formula & space group & case & experimental value & theory & remark & theoretical energy gap [eV] \\
\hline
VMnIrNi & Pmmm, no. 47 & +2% uniaxial strain along [100], other dimensions held & - & optB88-vdW & doubtful & 0.00 \\
In$_{4}$AlAs$_{3}$Sb$_{2}$ & Cm, no. 8 & - & - & HISS+SOC & - & 0.58 \\
BaSrAg$_{4}$ & Immm, no. 71 & on the lattice of BaSrCu4 & - & HISS & - & 0.00 \\
Mg$_{9}$CdIn$_{2}$ & P$\bar{3}$m1, no. 164 & - & - & PBEsol+SOC & - & 0.00 \\
PdAuCu & I4mm, no. 107 & - & - & HSE06 & - & 0.00 \\
Mg$_{2}$NiN$_{2}$ & Fmmm, no. 69 & - & - & HSE06 & - & 2.05 \\
InAlN$_{2}$ & P3m1, no. 156 & +1.6% uniaxial strain along [1-100] & Al0.5In0.5N (alloy, wurtzite, P63mc): optical gap = 2.56 eV (film, sputtered on sapphire, degenerate n-type 10^20-10^21 cm-3, Burstein-Moss shifted) & HSE06 & - & 2.05 \\
LuScNb$_{2}$O$_{8}$ & I$\bar{4}$m2, no. 119 & on the lattice of LuScV2O8 & - & HSE06 & - & 5.48 \\
WMoVCrC2 & P4mm & in the NbMoVCrC2 lattice & - & HSE06 & - & 0.00 \\
Zr3BN & R32 & on the lattice of Zr3CN & - & PBEsol & - & 0.00 \\
AlPbTe$_{3}$ & P$\bar{3}$1m, no. 162 & - & - & rev-vdW-DF2 & - & 0.00 \\
CaBiO2Cl & Cmcm & - & - & MVS & - & 4.28 \\